Calculated properties

formula; space group; case; method; remark; result
PuBr3 (plutonium(III) bromide); Cmcm; free-standing 2D crystal, 1L; SevenNet-0 (machine-learned potential); doubtful: it includes the strain energy of another functional's geometry; formation energy per atom -1.8 eV atom⁻¹
BaCuGa3; I4mm; (100) surface, 8.8 Å film; r2SCAN; -; calculated bandgap 0.0 eV
Ag3Cu7; P4/mmm; (110) surface, 8.0 Å film; PBEsol; -; vacuum work function 4.7 eV
InGa4P4As; R3m; (11-20) surface, 7.9 Å film; HSE06; -; electron affinity 3.8 eV
LaZnSi; P63/mmc; In substituting for Zn, 1 in 12; r2SCAN; -; mean density of states in a window of roughly ±0.4 eV centred on EF 0.531 states/eV per atom
Ni2PtF8; C2/m; (100) surface, 9.2 Å film; PBEsol; not the ground state; maximum spin magnetic moment on a single atom 1.636 μB
lithium manganese bromide Li2MnBr4; Cmmm; Li-site Zn, on 1 of 8 sublattice sites; r2SCAN; doubtful; net spin magnetisation per cell 19 μB
Ca3Mg2Ag intermetallic; P4/mmm; Mg-site Mn, on 1 of 8 sublattice sites; vdW-DF-cx; doubtful: it includes the strain energy of another functional's geometry; energy of substitution 1.7 eV
ordered CaPbTe0.5S1.5; I4/mmm; -; PBEsol; -; volume 26 Å³ per atom
Hf2Zn3In intermetallic; Fmmm; neutral vacancy on the Hf sublattice (next to 2 Hf, 4 In and 8 Zn), vs. pure elements, 36 atoms/cell; N12; doubtful: it includes the strain energy of another functional's geometry; defect formation energy 2.2 eV
A15 Mo3Pt; Pm-3n; Bi substituting for Pt, 1 in 8; optB88-vdW; -; mean density of states in a window of roughly ±0.4 eV centred on EF 0.967 states/eV per atom
calcium indium aluminum fluoride CaInAlF6; P312; Ca-site La, on 1 of 6 sublattice sites; HSEsol; -; "calculated maximum gap around the Fermi energy 4.049 eV; calculated E_gap (HOMO-LUMO) 0.845 eV; net spin magnetisation per cell 1 μB; maximum spin magnetic moment on a single atom 0.088 μB"